Simulation summary

## gas-phase reaction BH2OC(CH3)(CHC(CH3)(O)) → CH3C(O)CHCCH2 + BH2OH
RPBE//PBE0-D3(BJ) results
remark: not checked against measurements
reaction enthalpy at 298 K: 159.0 kJ/mol

## amorphous InGaZnO4 with a low mass density of 5.24 g cm⁻³, Zn atom (bonded to 4 O; 2.99 Å from the defect) at an O vacancy (charge 0; the missing O was bonded to 1 In, 1 Ga and 1 Zn; nearest metals Ga at 1.5 Å, Zn at 1.7 Å, In at 2.3 Å, Zn at 3.0 Å and Zn at 3.2 Å)
HSE06 on r2SCAN geometries results
remark: such values missed their lab check; a learned potential made the glass; the structure isn't a minimum in HSE06
quadrupole coupling C_Q of ⁶⁷Zn: -17.3 MHz

## diamond cubic silicon (space group Fd-3m), F interstitial next to a substitutional Au dopant, spin magnetic moments of 2 and 1 μB in charge states 0 and -1, respectively
r2SCAN meta-GGA results
remark: it has rearranged away from the named sites; the spin is unsure; a lower electronic state was found; such values missed their lab check
relaxation energy (charge 0, from the geometry of charge -1): 0.20 eV
relaxation energy (charge -1, from the geometry of charge 0): 0.13 eV

## RhZn (space group Pm-3m)
DFT (PBEsol) results
remark: not checked against measurements
squared Drude plasma energy: 51.1 eV²

## Ge–F bond cleavage in Ge(OH)3-F via acid hydrolysis with H3O⁺ in water, associative attack at 1 molar etchant, with 3 more water molecules included explicitly
PBE0-D3(BJ)/SMD//B3LYP-D4 results
remark: this method missed its lab check; probably too high, as the hydronium must stay beside the bond
Gibbs energy of the reactant complex relative to the separated reactants (25 °C): 25.0 kJ/mol
Gibbs energy of the first transition state relative to the separated reactants (Ge-O forms, 25 °C): 38.1 kJ/mol
Gibbs energy of the intermediate relative to the separated reactants (adduct, 25 °C): 33.1 kJ/mol
Gibbs energy of the second transition state relative to the separated reactants (Ge-F breaks and 2 H transfers, 25 °C): 66.6 kJ/mol
Gibbs energy of the product complex relative to the separated reactants (25 °C): 32.9 kJ/mol

## aqueous conversion of [La(HO2)2(H2O)5]⁺ (distorted tricapped trigonal prismatic, singlet, ligand bound by 2 O and 2 OH, protonated at coordinated O ×2) to [La(HO2)2(H2O)4]⁺ (dodecahedral, singlet, ligand bound by 2 O and 2 OH, protonated at coordinated O ×2), balanced by liquid water; ligand, in any protonation state: peroxide
LC-ωPBE-D3(BJ)/SMD//B3LYP-D4 with no outer waters results
remark: not checked against measurements
standard Gibbs energy change at 25 °C: -9.9 kJ/mol

## the gas-phase dissociative electron attachment e⁻ + SiF3(OH) → SiF2(OH) + F⁻
PBE0-D3(BJ)//ωB97X-D3(BJ) results
remark: not checked against measurements
thermochemical threshold energy at 0 K: 3.54 eV

## wurtzite Al0.67Sc0.33N doped with 8.33% B on the cation sites, (0001)-oriented film at 0% epitaxial strain, biaxial, one Al28Sc16B4N48 special quasirandom structure, uniform switching through the hexagonal layered (h-BN-type) phase
DFT-LDA results
remark: not checked against measurements
switching barrier: 156.2 meV per formula unit
energy of the reversed state relative to the start, with the dopants left in place: 19.7 meV per formula unit

## beta-Si3N4 (space group P63/m), Ir on Si's site, net spin 1 μB at charge -4 and 0 μB at charge -5
r2SCAN meta-GGA results
remark: an unsure charge correction; such barriers missed their lab check, and real ones can be far lower
classical capture barrier from the configuration-coordinate curves (electron capture at charge -4): 0.11 eV
Marcus capture barrier (electron capture at charge -4): 0.10 eV

## CHCHCHCC adsorbed on δ-Ni2Si(100) (b < a < c setting) with Ni termination
rev-vdW-DF2 results
remark: this method missed its lab check
formation energy (against CH4(g) and H2(g)): 6.67 eV

## gas-phase reaction Si(CH3)3(N(CH3)2) → Si(CH2)(CH3)(N(CH3)2) + CH4
optB88-vdW//PBE0-D3(BJ) results
remark: the same calculation in ωB97M-V missed its lab check on main-group barriers
activation enthalpy at 298 K (one step): 321.9 kJ/mol

## β-gallium oxide, Co on the Ga site, charge -1, spin 3/2, on the Ga site with 6 O at a mean 2.00 Å, about Cs symmetry, nucleus: Ga with 4 O at 1.84 Å, 3.44 Å from the atom with the most spin, mean of 2 alike
DD-PBE0 on HSE06 geometries results
quadrupole coupling eQVzz/h of ⁶⁹Ga: -15.5 MHz
net spin on the atom (in its Voronoi cell): 0.002 electrons

## TaF3(NCO)⁺ + F dissociation pathway of isolated TaF4(NCO)⁺
ωB97M-V//ωB97X-D3(BJ) results
remark: not checked against measurements
dissociation energy at 0 K: 2.23 eV

## Cu_Mo point defect in suspended monolayer 2H-MoS2
rev-vdW-DF2 results
most stable charge with Fermi level in mid gap: 0.00 e

## the gas-phase dissociative ionization e⁻ + InClI → InI + Cl⁺ + 2 e⁻
PBE0-D3(BJ)//ωB97X-D3(BJ) results
remark: not checked against measurements
thermochemical threshold energy at 0 K: 15.06 eV

## near-interface oxygen vacancy in a-SiO2/a-InGaZnO4, structural model 2, 0.5 Å into the amorphous InGaZnO4 from interface 2, total charge 0, reaction: among the atoms of the O vacancy + H2, a step that breaks In-Si, Zn-O and H-H and forms In-O, In-O, In-O, In-H, Zn-O, Zn-O and Si-H
HISS + transition-state theory with a kT/h prefactor results
remark: one path at one site in one model; a more direct path may be much lower; not checked against measurements
log10 of the zero-point-corrected forward rate per second (at 125 °C): -2.6
log10 of the zero-point-corrected forward rate per second (at 400 °C): 4.0
log10 of the zero-point-corrected reverse rate per second (at 125 °C): -14.6
log10 of the zero-point-corrected reverse rate per second (at 400 °C): -3.1

## amorphous In-Ga-Zn-O (In:Ga:Zn = 3:1:2), 21 O atoms (those within 4 Å of the defect) at an O vacancy holding one H (charge -1; as H on metal; the missing O was bonded to 3 In; nearest metals In at 1.5 Å, In at 2.2 Å, Ga at 2.5 Å, In at 2.7 Å and In at 3.5 Å)
r2SCAN meta-GGA results
remark: not checked against measurements; a learned potential made the glass; it may ionize in a larger cell; metals trap two of the electrons, and in HSE06 such forms are almost never as stable as charge +1; includes a lasting rearrangement of the glass; without the cell's charged background, about 0.2 eV higher per unit of positive charge
mean initial-state O 1s binding-energy shift (relative to the same atoms without the defect): 0.02 eV

## orthorhombic ScAlGe (space group Cmcm), r2SCAN-optimized geometry with lattice parameters a < c < b
HSE06 + Boltzmann transport with a constant mean free path results
remark: the same calculation in r2SCAN missed its lab check; a component's sign depends on the scattering that is assumed
ordinary weak-field Hall coefficient at 295 K (negative if electron-like) (field along a): 2.43 ×10⁻¹⁰ m³/C
ordinary weak-field Hall coefficient at 295 K (negative if electron-like) (field along b): -0.321 ×10⁻¹⁰ m³/C
ordinary weak-field Hall coefficient at 295 K (negative if electron-like) (field along c): 8.52 ×10⁻¹⁰ m³/C
ordinary weak-field Hall coefficient at 295 K (negative if electron-like) (averaged over directions): 3.55 ×10⁻¹⁰ m³/C

## elementary step CH3CHO* + * → CH3CO* + H* on Ru(10-15)
harmonic transition-state theory on rev-vdW-DF2 results
remark: this method missed its lab check on barriers
log10 of the forward rate constant in s⁻¹ (200 °C): 12.9
log10 of the forward rate constant in s⁻¹ (300 °C): 13.1
log10 of the forward rate constant in s⁻¹ (400 °C): 13.1
log10 of the backward rate constant in s⁻¹ (300 °C, per site at unit coverages): 9.2
log10 of the reaction probability per collision from the gas (300 °C): 0.0

## CH2C(CH)O/Ni(111)
rev-vdW-DF2 results
net Bader charge on the adsorbate: -0.91 e
work function change on adsorption (one adsorbate per 0.85 nm²): -0.38 eV
highest harmonic wavenumber of the adsorbate: 3049 cm-1

## CHCHCH surface species on a CoSi2(111) slab with silicon termination
RPBE//rev-vdW-DF2 results
remark: the same calculation in rev-vdW-DF2 missed its lab check
formation energy (against CH4(g) and H2(g)): 4.14 eV

## zinc-blende gallium phosphide (space group F-43m), O on the P site, 1E20 defects/cc, defect charge -1, free-carrier scattering off
PBEsol (partly with r2SCAN force constants) + T-matrix and Boltzmann transport results
remark: the same calculation in r2SCAN missed its lab check on dopants that give free carriers; the defect's scattering is probably a little low; from a small supercell, whose images affect the defect strongly
mean phonon-defect scattering rate from the force-constant change alone (0.5 THz): 0.042 ns⁻¹
mean phonon-defect scattering rate from the force-constant change alone (1 THz): 0.83 ns⁻¹
mean phonon-defect scattering rate from the force-constant change alone (1.5 THz): 7.3 ns⁻¹
mean phonon-defect scattering rate from the force-constant change alone (2 THz): 82 ns⁻¹
mean phonon-defect scattering rate from the force-constant change alone (3 THz): 71 ns⁻¹

## cubic tungsten (space group Im-3m), [110] tensile deformation with full transverse and shear relaxation
r2SCAN meta-GGA results
remark: past the first instability in r2SCAN
transverse strain (perpendicular to the load and to [001], at 22.5% tensile strain): -3.6 %
transverse strain (perpendicular to the load and to [001], at 25% tensile strain): -3.5 %
transverse strain (perpendicular to the load and to [001], at 27.5% tensile strain): -3.5 %
transverse strain (perpendicular to the load and to [001], at 30% tensile strain): -3.3 %
transverse strain (perpendicular to the load and to [001], at 32.5% tensile strain): -3.3 %
transverse strain (perpendicular to the load and to [001], at 35% tensile strain): -3.2 %

## zinc-blende InP (space group F-43m), Na on In's site
r2SCAN+rVV10 results
Bader charge of the Na atom (defect charge -2): 0.79 e

## gas-phase reaction InMe2(NMe2) → InHMe2 + MeN=CH2
transition-state theory on r2SCAN-D4//PBE0-D3(BJ) results
remark: not checked against measurements
log10 of the high-pressure rate constant in s⁻¹ (200 °C): -0.8
log10 of the high-pressure rate constant in s⁻¹ (300 °C): 1.7
log10 of the high-pressure rate constant in s⁻¹ (400 °C): 3.5

## cubic magnesium oxide (space group Fm-3m), vacancy on the O sublattice next to a vacancy on the Mg sublattice, defect charge +1, spin state S = 1/2, local symmetry close to C_4v
HSE06 hybrid DFT results
net spin on all the Mg atoms: -0.02 electrons
net spin on all the O atoms: 1.01 electrons

## CH2 on Al-terminated γ-TiAl(110)
rev-vdW-DF2 results
shortest bond from adsorbate C to surface Al: 2.17 Å
shortest bond from adsorbate C to surface Ti: 2.27 Å
shortest bond from adsorbate H to surface Ti: 2.05 Å
longest C-H bond length within the adsorbate: 1.14 Å

## the reactant complex of the gas-phase abstraction Ru(CH2CHCHCH2)(PhEt) + H → Ru(cyclo[C(CHCH3)CHCHCHCHCH])(CH2CHCHCH2) + H2, doublet; PhEt: ethylbenzene
PBE0-D3(BJ)//ωB97X-D3(BJ) results
remark: not checked against measurements
enthalpy at 298 K relative to the separated reactants: -80.6 kJ/mol

## cubic aluminum antimonide (space group F-43m), Ga_Al at the (111) intrinsic stacking fault, net charge 0, measured from its energy on the bulk site
HSE06 on r2SCAN geometries (VASP) results
remark: not checked against measurements
site energy (0.5 Å from the fault's middle towards the cation face, in hexagonal stacking): 0.007 eV
site energy (3.1 Å from the fault's middle towards the anion face, in hexagonal stacking): 0.004 eV

## gaseous Te(SiMe3)2⁻, doublet, anion of: bis(trimethylsilyl)tellurium
ωB97X-D3(BJ) results
remark: the ion is at best metastable
shortest Te-Si distance (center to ligand): 2.423 Å
longest Te-Si distance (center to ligand): 3.161 Å
Si-Te-Si angle: 83 degrees

## aluminum nitride (space group P6_3mc), ordered As-for-N substitution (1 per 8 N sites), wurtzite-type, uncharged Al8N7As cell in space group P3m1, under pure shear stress along [-12-10] on (10-10), remaining stresses relaxed
DFT (PBEsol) results
remark: not checked against measurements; earlier instabilities weren't tested
ideal shear strength (first peak of the true stress): 11.4 GPa
engineering shear strain at the peak stress: 26.2 %
change in the ideal shear strength from the pure host's: -32.4 %

## reaction Ta(CH3)3Cl2(g) + 2 SiCl4(g) + 13/2 H2(g) → TaSi2(s) + 3 CH4(g) + 10 HCl(g)
optB88-vdW//rev-vdW-DF2 results
remark: this method missed its lab check, putting depositions too far uphill
electronic reaction energy: 4.52 eV
reaction free energy with each gas at 1 bar (200 °C): 2.45 eV
reaction free energy with each gas at 1 bar (300 °C): 1.96 eV
reaction free energy with each gas at 1 bar (400 °C): 1.49 eV